First-principles data

Calculations on the strontium selenite (100) surface (Pnma) (film thickness 18.7 Å) with r2SCAN+D3(BJ)-ATM yield a calculated lowest direct band-gap energy E_dir of 4.352 eV.
Calculations on an arsenic atom occupying a tellurium lattice site in CaGeTe₂ (R3̄m) (substitution level 1/14) with AM05 (remark: doubtful: it includes the strain energy of another functional's geometry) yield an energy of substitution of 1.31 eV.
Calculations on distrontium stannate (P4₂/ncm) with LDA (remark: doubtful: it includes the strain energy of another functional's geometry) yield a formation enthalpy of -2.82 eV per atom.
With vdW-DF, we obtain for the NbTa₂AsP₂ (010) surface (Amm2) (film thickness 10.0 Å) a mean density of states in a window of roughly ±0.2 eV centred on EF of 0.335 states/eV per atom.
With SG4, we obtain for neutral tellurium on the bismuth site (site 2 of 2) in Bi₅Ba₈Te (I4̄) (28 atoms per supercell, pure elements as reference) (remark: doubtful: it includes the strain energy of another functional's geometry) a defect formation enthalpy ΔHf of -1.90 eV.
With r2SCAN, we obtain for a neutral gallium-site vacancy (site 4 of 4) in Ga₅Ti₃ (Pmmm) (32-atom simulation cell, Ga-rich chemical potentials) a defect formation enthalpy ΔHf of 1.83 eV.
With r2SCAN+rVV10, we obtain for the Mo₂V (001) surface (C2/m) (film thickness 8.7 Å) a mean density of states in a window of roughly ±0.2 eV centred on EF of 0.721 states/eV per atom.
With r2SCAN, we obtain for Al₃CuIr₂Ru₂ (R3̄m) a formation enthalpy of -0.61 eV per atom.